Ga6N2P3As (P3m1, trigonal), neutral P on the N site (site 1 of 2), 36-atom supercell, referenced to the pure elements by r2SCAN+D3(BJ)-ATM => defect formation enthalpy ΔH_f -1.03 eV